- SiC (P63mc), recoiling C atom, 4H polytype, on one of the polytype's inequivalent sites, bonded to 4 Si, 192-atom cell at 0 K, kicked along [-1 0.52 0.48 0.73], 45° from pointing at a bonded neighbour, on a line that passes 0.9 Å from the Si atom 4.3 Å ahead: r²SCAN molecular dynamics (remark: not checked against measurements; from the kinematics of one head-on collision with a free atom) minimum Xe ion energy to give the threshold recoil (for any lasting damage) 84.6 eV, minimum electron energy to give the threshold recoil (for any lasting damage) 127 keV
- BN, recoiling N atom, hexagonal BN structure, bonded to 3 B, 192-atom cell at 0 K, at r2SCAN+rVV10's lattice, kicked along [0.76 -1 0.24 -0.22], 24° from pointing at a bonded neighbour, on a line that passes 0.6 Å from the B atom 1.3 Å ahead: r²SCAN molecular dynamics (remark: not checked against measurements; from the kinematics of one head-on collision with a free atom) minimum Xe ion energy to give the threshold recoil (for any lasting damage) 89.3 eV, minimum electron energy to give the threshold recoil (for any lasting damage) 170 keV